Simulation summary

At the M06-SX level, NiMoF6 (R-3) (+1.2% uniaxial strain along [0001]) shows a calculated E$_g$ of 2.90 eV.

At the LAK level, chromium gallium carbide MAX phase (+3% strain along [0001], no Poisson relaxation) shows a N(E) within ~0.2 eV of E$_F$ of 0.653 states/eV per atom.

According to PBEsol+SOC, Pd5GaP (P4/mmm) has a calculated E$_g$ of 0.00 eV.

According to vdW-DF-C09, Ga$_4$In$_3$NAs$_6$ (R3m) has a N(E) within ~0.4 eV of E$_F$ of 0.098 states/eV per atom.

At the HSE06 level, PtHf$_2$Zr$_2$Se$_{10}$ (P3m1) shows a calculated E$_g$ of 0.66 eV.

According to r2SCAN+D3(BJ), zirconium germanate (P4/nbm) (+2% biaxial strain in (001), no Poisson relaxation) (remark: doubtful) has a hole effective mass (harmonic mean over directions) of 2.218 m₀.

According to r2SCAN+D3(BJ), TaWS2Se2 (Pm) has a density ρ of 8.110 g cm⁻³, an average distance from each atom to its closest neighbor of 2.472 Å, an a of 5.738 Å, a length of lattice vector b of 3.305 Å, a unit-cell edge length c of 12.67 Å and a β (conventional cell) of 90.50 °.

At the WC level, InPd$_6$V (P4/mmm) shows a magnetization M of 0.07 μ_B/atom.

According to LDA, Al$_4$N$_2$AsSb (P3m1) has a N(E) within ~0.2 eV of E$_F$ of 0.271 states/eV per atom.

According to r2SCAN, Cu$_2$Rh$_7$Sr$_3$ (R$\bar{3}$m) (at 5 GPa) has a mean atomic volume of 17.1 A^3/atom.

According to mBEEF, CdMg$_3$CsP$_3$ (Pmm2) has a mean atomic volume of 25.6 A^3/atom.

According to r2SCAN, CaMn2C2 (Fddd) (spins alternating (010) planes) (remark: doubtful: it includes the strain energy of another functional's geometry) has an energy relative to the FM-initialized state of 90.77 meV per Mn atom.

At the r2SCAN level, Mn$_2$LaSi$_2$N (Cmmm) (+1% strain along [100], no Poisson relaxation) shows a magnetization M of 0.00 μ_B/atom.

At the TM level, Sn$_2$Mo$_5$V (P$\bar{4}$m2) shows a N(E) within ~0.2 eV of E$_F$ of 0.579 states/eV per atom.

According to MS1, Ni$_9$ScMg$_2$ (R$\bar{3}$m) has a N(E) within ~0.4 eV of E$_F$ of 0.830 states/eV per atom, a spin polarization near E$_F$ of -30.72 % and a maximum local spin moment of 0.393 Bohr magnetons.

According to DD-r2SCANH, Ba$_3$PSb (Pmmn) has a photon energy at which the absorption coefficient reaches 10 μm⁻¹ of 2.137 eV, a R(589 nm) of 32.88 %, a real part of the complex refractive index at 589 nm of 3.631, an absorption index k at 589 nm of 0.439, a real part of the complex refractive index at 193 nm of 1.305 and an absorption index k at 193 nm of 1.778.